Within HSE, cubic RhSbTe (P213) is found to have a theoretical least direct gap of 1.00 eV.

Within HSE, cubic BaCdTi2O6 (Fm-3m) is found to have a theoretical least direct gap of 1.91 eV, a theoretical band gap with spin-orbit coupling of 1.87 eV, a density of 6.14 g/cm³ and an energy above competing phases of 128 meV/atom.